Simulation summary

DFT (PBEsol) run on elemental ruthenium (P6_3/mmc), random distribution of Mo on the Ru sublattice, 12.0 per 100 lattice sites finished: typical dNN(Mo–Mo) = 2.72 Å, typical shortest Mo–Ru distance for each Mo atom = 2.62 Å, typical dNN(Ru–Ru) = 2.62 Å
r2SCAN meta-GGA run on cubic scandium sesquioxide (Ia-3), migration of the Mg_Sc–V_Sc pair, path: the lowest for long-range travel, charge -4 (remark: the pair may not be bound; a rival form or path lies close; not checked against measurements) finished: migration energy Em at ΔV/V0 = -1.5% (hydrostatic) = 2.460 eV, migration energy Em at ΔV/V0 = +1.5% (hydrostatic) = 2.351 eV, lowest migration barrier over all orientations under -2% biaxial strain in the (001) plane = 2.232 eV, lowest migration barrier over all orientations under +2% biaxial strain in the (001) plane = 2.092 eV, migration energy at -1% strain under uniaxial stress along [110], most favorable orientation = 2.392 eV, migration energy at +1% strain under uniaxial stress along [110], most favorable orientation = 2.344 eV